## methylated amorphous SiO2 (a model of SiOCH), with 2.8 Si-CH3 and 1.4 OH per nm², carrying the product of Mo(CO)6 → Mo(CO)5* + CO, H2 adsorbed, 1.45 nm² cell
HSE06-D3(BJ)//r²SCAN+rVV10 results
remark: not checked against measurements; one patch of a glass that a learned potential made; the slab may have a lower form
molecular adsorption energy, E(surface + molecule) − E(surface) − E(molecule): -0.09 eV